First-principles data

compound	space group	functional	E_hull [meV atom⁻¹]	density [g/cc]	heat of formation with spin-orbit effects included [eV atom⁻¹]
francium rubidium bromide (Fr3Rb2Br5)	C2/m, monoclinic	r2SCAN+rVV10	41	4.50	-1.947